Crystal & Method & Remark & Hirshfeld charge at the Mo center of the product [e] & Hirshfeld charge at the Si center of the product [e] \\
\hline
gas-phase insertion pathway from MoO$_{2}$Cl$_{2}$ + SiHCl to MoO$_{2}$(SiHCl$_{2}$)Cl & ωB97X-D3(BJ) & a species has a lower, rearranged form & 0.77 & 0.22 \\